We ran GGA-PBEsol on MnLiRb2H6 (P-3m1) and found that its magnetic moment is 0.20 μB per atom.
We ran HSE on InRh2Pu2 (P4/mbm) (+0.8% uniaxial strain along [100]) and found that its magnetic moment is 2.03 μB per atom.